Simulation summary

* (Sc, Mo) co-doped monoclinic HfO₂ (P21/c) with 6.25% Sc and 3.12% Mo on the cation sites, fully relaxed, single Hf₂₉Sc₂MoO₆₄ SQS: HSE06 hybrid DFT (remark: not checked against measurements) calculated band gap (counting any defect levels) 3.19 eV
* oxygen vacancy (V_O) close to the interface between amorphous La₂O₃ and amorphous SiO₂, distance to interface 2 = 5.8 Å, in a-La₂O₃, La coordination number 3: r2SCAN meta-GGA (remark: one site in one model; the glass itself may hold the carrier; a lower structure may be missing; the same calculation in HSE06 missed its lab check) transition level above valence band of amorphous La2O3 (+2/+1) 3.16 eV